Computed values

Calculations on a neutral vacant S site (Va(S)) (site 2 of 3) in a sheet of Hf2PtS3Se3 (calculated in a cell of 27 atoms) with TM yield an ionization energy of 5.73 eV.